First-principles data

Compound; System; Method; Remark; Energy released on binding free H and Cl atoms, with the system held at charge 0 throughout [eV]; Binding energy (positive if bound) relative to a free H atom and a free Cl atom (Fermi level at the VBM of Si0.75Ge0.25) [eV]; Binding energy (positive if bound) relative to a free H atom and a free Cl atom (Fermi level at mid-gap of Si0.75Ge0.25) [eV]; Binding energy (positive if bound) relative to a free H atom and a free Cl atom (Fermi level at the CBM of Si0.75Ge0.25) [eV]
an O vacancy with added H and Cl near the interface of SiO2 on Si0.75Ge0.25(001) strained to Si; 0.3 Å into the Si0.75Ge0.25 from interface 1; HSE06 hybrid DFT; "one site in one model; not checked against measurements"; 5.36; 5.36; 5.36; 5.36